clean TiN(100), intact adsorbed MeNH2, surface coverage 0.86 nm⁻²
functional: r2SCAN on r2SCAN+rVV10 geometries
post-adsorption work function φ: 2.17 eV

adsorbate-free Co(0001), intact adsorbed AlCl3, surface coverage 1.19 nm⁻²
functional: r2SCAN on r2SCAN+rVV10 geometries
remark: at best metastable, as a reacted form is lower
post-adsorption work function φ: 5.19 eV

bare Rh(111), intact adsorbed CH3, coverage 1.01 per nm²
functional: r2SCAN on r2SCAN+rVV10 geometries
post-adsorption work function φ: 4.77 eV

adsorbate-free Pt(111), intact adsorbed HfCp(NMe2)3, surface coverage 0.94 nm⁻²
functional: r2SCAN on r2SCAN+rVV10 geometries
post-adsorption work function φ: 3.36 eV